Calculated properties

w-aluminum nitride, (Li(Al)–Sc(Al)) defect complex, charge +1, spin 3/2, about Cs symmetry, nucleus: Al with 4 N at 1.87 to 1.89 Å, 3.81 Å from the atom with the most spin, mean of 2 alike; PBEsol on HSE06 geometries (remark: the isotropic part lacks core polarization); a_iso(²⁷Al): -6.91 MHz; ²⁷Al anisotropic hyperfine constant b (A∥ = a + 2b): 0.33 MHz